Simulation summary

InPSb (Sb content 43.75%)/GaSb heterojunction (substrate: GaSb(001))
functional: HSE06 + spin-orbit coupling
conduction band step from InP0.5625Sb0.4375 to GaSb: 0.413 eV
valence band step from GaSb to InP0.5625Sb0.4375: -0.336 eV
calculated band gap E_g of InP0.5625Sb0.4375: 0.513 eV
calculated band gap E_g of GaSb: 0.589 eV